Q: What does r2SCAN give for ScRuGa in No. 189?
A: The ⟨V_Bader⟩(Sc) is 10.6 Å3, the ⟨V_Bader⟩(Ru) is 22.4 Å3 and the ⟨V_Bader⟩(Ga) is 16.4 Å3.